Computed values

- orthorhombic Rb2MoO2F4 in No. 40, F_{i} center: r²SCAN with HSE06 band edges ε(+/0) − Ev 0.92 eV, Ec − ε(+/0) 4.20 eV, ε(0/-) − Ev 2.78 eV, Ec − ε(0/-) 2.33 eV
- orthorhombic SrAl2 intermetallic in No. 74, (101) surface plane, top layer Sr, then 2 Al: r2SCAN surface energy 0.98 J/m^2
- olivine-type Mg2SiS4, S_{i} center, at the defect's most favorable μ limit: r²SCAN with HSE06 band edges E_form at the VBM (q = +3) 0.95 eV, E_form at the VBM (q = +2) 0.30 eV, E_form at the VBM (q = +1) 0.87 eV, E_form at the VBM (q = 0) 1.60 eV, E_form at the VBM (q = -1) 5.15 eV, E_form at the VBM (q = -2) 7.91 eV
- low quartz (SiO2), Hf_{Si}–K_{i}: r2SCAN binding energy (isolated defects minus complex) for Hf_{Si}^{×} + K_{i}^{•} ⇌ (Hf_{Si}–K_{i})^{•} 0.27 eV
- cubic C in No. 227, As_{C}–Mg_{C}: HSE06 (remark: shallow levels aren't counted) highest stable charge state 1 e, lowest stable charge state q_min -1 e
- polar orthorhombic ZrO2, C_{O} center, site 4a: 0.13 0.43 0.36: r²SCAN with HSE06 band edges (remark: further charges may be stable) ε(4+/3+) − Ev 2.41 eV, Ec − ε(4+/3+) 3.08 eV, ε(3+/2+) − Ev 2.65 eV, Ec − ε(3+/2+) 2.84 eV, ε(2+/+) − Ev 2.95 eV, Ec − ε(2+/+) 2.54 eV
- trigonal lithium hafnium fluoride Li2HfF6 in No. 162, Mg_{Li} center, at the defect's most favorable μ limit: r²SCAN with HSE06 band edges (remark: further charges may be stable) E_form at the VBM (q = +1) -6.96 eV, E_form at the VBM (q = 0) 0.89 eV
- trigonal LaPdSbO6 in No. 149, V_{Pd} center: r²SCAN with HSE06 band edges (remark: further charges may be stable) ε(+/0) − Ev 1.27 eV, Ec − ε(+/0) 2.28 eV, ε(0/-) − Ev 1.62 eV, Ec − ε(0/-) 1.93 eV, ε(-/2-) − Ev 1.81 eV, Ec − ε(-/2-) 1.74 eV
- hexagonal PuH3(10-10) in No. 194, top layer half a plane of H, then PuH2: r2SCAN surface energy 0.90 J/m^2
- TmFe2O4 in R-3m, (01-15) surface, ending in Fe over O, O and Tm: r2SCAN perpendicular relaxation of the outermost iron atoms away from the slab's central plane -0.64 Å
- monoclinic lanthanum chromium oxide La2CrO6 in No. 15, neutral V_{La} center, under lanthanum-rich conditions: r2SCAN unrelaxed formation energy E_f 15.35 eV, Δμ_tot 1 Bohr magnetons
- hexagonal niobium germanide NbGe2 in No. 180, dilute V impurity: r2SCAN (remark: it replaces Nb) enthalpy of solution at saturation 0.43 eV, change in volume on solute incorporation -3.9 Å³ per solute atom, magnetic moment m of the solute 0.9 Bohr magnetons
- β-Ga2O3, Be_{Ga}–C_{O}: r2SCAN (remark: the host may rearrange around C_O(+2)) binding energy (isolated defects minus complex) for Be_{Ga}′ + C_{O}^{••} ⇌ (Be_{Ga}–C_{O})^{•} 1.01 eV
- hexagonal lanthanum rhodium germanide LaRh6Ge4(10-10) in No. 187, top layer half a plane of La, then Rh: r2SCAN workfunction 3.52 eV
- LaHPo in P-6m2, Ti on La's site: r²SCAN with HSE06 band edges unpaired electron count at charge +1 0.00, unpaired electron count at charge 0 1, unpaired electron count at charge -1 2
- rhombohedral bismuth niobium oxide Bi6NbO12(21-34) in No. 148, top layer 4 O, then Bi6NbO4: r2SCAN workfunction 5.27 eV
- rhombohedral YOF, neutral V_{F} center, charge state 0, unpaired electrons: 1: CCSD(T) embedded in RPA+ (remark: not checked against measurements) defect formation energy (reference: ½ F2, isolated molecule) 7.03 eV
- tetragonal ordered AgGa0.5Al0.5Te2 in No. 82, neutral V_{Ga} center, under gallium-rich conditions: r²SCAN+rVV10 ΔEf 2.79 eV
- CaF2 in Fm-3m, Na on Ca's site next to a vacancy of Ca: HSE06 net spin magnetic moment ms at defect charge -2 1 Bohr magnetons
- orthorhombic LaMgB3O7(221) in No. 67, top layer half a plane of O, then B, from the bulk band edges: HSE06 ionization potential (IP) 8.07 eV
- wurtzite-stannite Cu2MgSiSe4, Si_{Mg} center: HSE06 zero-phonon transition energy for electron capture by the q = +1 defect 1.48 eV, structural relaxation energy after a defect of charge +1 captures an electron 0.44 eV, average phonon energy for electron capture in charge state +1 27 meV, lower bound on the electron–phonon coupling strength (Huang–Rhys S) for electron capture at defect charge +1 16.1, classical nonradiative multiphonon (NMP) barrier for electron capture in charge state +1 0.61 eV, emission peak energy for radiative electron capture in charge state +1 1.04 eV
- cubic terbium copper antimonide Tb3Cu3Sb4 in No. 220, C_{Sb} center: r²SCAN with HSE06 band edges unpaired electron count at charge 0 1, unpaired electron count at charge -1 0.00
- 21R-SiC in R3m, P on C's site, site 3a at 0 0 0.13, in the growth that favours it most: r²SCAN with HSE06 band edges E_form at the VBM (q = +1) 0.04 eV, E_form at the VBM (q = 0) 2.71 eV
- CoSnTeO6 in P-31c, (2-1-14) surface, ending in half a plane of O over half a plane of O and O: r²SCAN+U perpendicular relaxation of the outermost oxygen atoms away from the slab's central plane -0.09 Å
- orthorhombic magnesium mercury sulfide MgHg2S3 in No. 44, Li_{Hg} center: HSE06 ε(+/-) − Ev 0.20 eV, Ec − ε(+/-) 1.34 eV
- gamma-MnP4(001), top layer P, then P and Mn: r2SCAN average surface energy of the two slab faces 1.02 J/m^2, average of the principal surface stresses (mean of both faces, tension positive) 1.3 N/m
- InAlP2 in I-42d: r2SCAN calculated energy band gap 2.00 eV; vs experiment: Al0.5In0.5P (alloy, F-43m): smallest direct gap 2.61 eV (film, 6e+17 carriers per cm³, p-type cladding layer in laser structure, photoreflectance)
- trigonal sodium magnesium telluride Na14Mg2Te9 in No. 147, V_{Na} center, crystallographic site 2c, frac. coords. [0, 0, 0.25]: r²SCAN+rVV10 with HSE06 band edges (remark: further charges may be stable) PL FWHM (300 K, electron capture, initial charge 0) 0.39 eV
- tetragonal palladium gallium phosphide Pd5GaP(101) in No. 123, top layer Pd, then Pd and GaP: r2SCAN workfunction 4.55 eV
- SrZrO3 in Pnma, Zr on Sr's site: DD-RSH-CAM (remark: further charges may be stable) zero-phonon line energy E_ZPL for capture of a hole by the defect with charge +1 5.77 eV, relaxation energy E_rel (hole capture, initial charge +1) 1.46 eV, ⟨ħω⟩ (h⁺ capture, initial q = +1) 63 meV, classical hole capture barrier (q = +1) 3.17 eV, photoluminescence peak energy for radiative recombination of a valence-band hole with the defect in charge state +1 4.31 eV, 300 K emission peak width (FWHM) for capture of a VBM hole by the +1 charge state 0.78 eV
- monoclinic RbZn4(BO3)3(001) in No. 13, top layer half a plane of RbBO, then O: r2SCAN perpendicular relaxation of the outermost rubidium atoms away from the slab's central plane -0.24 Å, perpendicular relaxation of the outermost boron atoms away from the slab's central plane -0.45 Å, perpendicular relaxation of the outermost oxygen atoms away from the slab's central plane -0.04 Å
- orthorhombic silver copper sulfide AgCuS(001) in No. 62, top layer Cu, then Ag, from the bulk band edges: r2SCAN conduction band minimum below the vacuum level 4.08 eV